## rhombohedral AlBiO3 [R3c]
r2SCANh results
remark: without LO-TO splitting
highest zone-center phonon: 760 cm-1

## GaInTeO6 [P312]
HSE06 results
calculated band gap: 3.45 eV